First-principles data

| Crystal | Case | Method | Remark | Core-level Hf 4f7/2 binding energy (from the vacuum level of the adsorbate-free surface, calibrated to one measured line) [eV] |
|---|---|---|---|---|
| hydroxylated monoclinic HfO2(001), with 7.6 bridging OH per nm² | Hf atom (in C6H16HfN2; bonded to 2 N, and to 3 O of the surface) of the adsorbed product of the step O-H* + O-Hf(NEtMe)3* → (O)2Hf(NEtMe)2* + HNEtMe (earlier: Hf(NEtMe)4 binds at O-H and loses NEtMe as HNEtMe), coverage 0.95 per nm² | r²SCAN ΔSCF on r²SCAN+rVV10 geometries | its lab check passed, but had no case like this; its calibration, in a metal, may not carry over; the product may have lower forms; less sure for a transition metal in a compound | 20.85 |